Simulation summary

We ran r2SCAN with spin-orbit coupling, by independent particles and with the shift to HSE06's gap on Cs2Mg2Te3 (space group C2/m, monoclinic) (gap: HSE06, wavelength: 589, thickness: 500) and found that its spread of the absorption onset energy E_onset between polarisations (with SOC) is 0.40 eV, its absorption coefficient at 589 nm with SOC is 0 per μm, its maximum theoretical photovoltaic efficiency of a 500 nm thick absorber layer including spin-orbit coupling is 6.5 % and its electronic part of the relative permittivity at the IPA level with spin-orbit effects is 4.64.
We ran r2SCAN with spin-orbit coupling, by independent particles and with the shift to HSE06's gap on Tl2AlF5 (space group P4/mmm, tetragonal) (gap: HSE06, wavelength: 589, thickness: 500) and found that its spread of the absorption onset energy E_onset between polarisations (with SOC) is 0.22 eV, its absorption coefficient at 589 nm with SOC is 0 per μm, its maximum theoretical photovoltaic efficiency of a 500 nm thick absorber layer including spin-orbit coupling is 0.0 %, its electronic part of the relative permittivity at the IPA level with spin-orbit effects is 2.89 and its Abbe number with SOC is 28.7.
When Y2Te3 (space group Fddd, orthorhombic) (gap: HSE06, wavelength: 589, thickness: 500) is calculated with r2SCAN with spin-orbit coupling, by independent particles and with the shift to HSE06's gap, the spread of the absorption onset energy E_onset between polarisations (with SOC) is 0.21 eV, the maximum theoretical photovoltaic efficiency of a 500 nm thick absorber layer including spin-orbit coupling is 10.1 % and the electronic part of the relative permittivity at the IPA level with spin-orbit effects is 8.20.